{"formula": "Si7C", "sg": "P-1", "xc": "GFN1-xTB (tight binding)", "density of states within about 0.4 eV of the Fermi energy [states/eV per atom]": 0.119}
{"formula": "GeSi7", "sg": "R3", "case": "neutral Ge vacancy, 32-atom cell", "xc": "vdW-DF-C09", "density of states within about 0.4 eV of the Fermi energy [states/eV per atom]": 0.188}
{"formula": "CdSnAs2", "sg": "R-3m", "xc": "DFT-PBEsol", "density of states within about 0.4 eV of the Fermi energy [states/eV per atom]": 0.507}
{"formula": "HfTa₂NbC₄", "sg": "Cmmm, no. 65", "case": "neutral hafnium monovacancy (V_Hf), 32 atoms per supercell", "xc": "DFT-PBE", "density of states within about 0.4 eV of the Fermi energy [states/eV per atom]": 0.282}
{"formula": "damiaoite (PtIn₂)", "case": "substitutional gold impurity at the platinum site (Au_Pt), 1 in every 8 substituted", "xc": "SCAN", "density of states within about 0.4 eV of the Fermi energy [states/eV per atom]": 0.395}
{"formula": "Al₂Pd₃", "sg": "I4/mmm, no. 139", "case": "neutral oxygen interstitial defect (Oᵢ), 25 atoms per supercell", "xc": "DFT-PBEsol", "density of states within about 0.4 eV of the Fermi energy [states/eV per atom]": 0.323}
{"formula": "Ge₃C", "sg": "P3m1, no. 156", "case": "neutral germanium monovacancy (V_Ge) (site 5 of 6), 32 atoms per supercell", "xc": "DFT-PBEsol", "density of states within about 0.4 eV of the Fermi energy [states/eV per atom]": 0.216}
{"formula": "Al₂Cu", "sg": "Cmcm, no. 63", "xc": "DFT-PBEsol", "density of states within about 0.4 eV of the Fermi energy [states/eV per atom]": 0.345}